Calculated properties

Ba2GaSnP (P-1), neutral Ga vacancy, 30-atom cell / r2SCAN meta-GGA / largest displacement magnitude among host-lattice atoms: 1.909 Å
tetragonal SrTiO3 (I4/mcm), F substituting for O (6-fold site), 4.17% F / DFT (PBEsol) (remark: doubtful) / cell spin magnetic moment: 0.414 μB / highest spin moment of any atom: 0.048 μB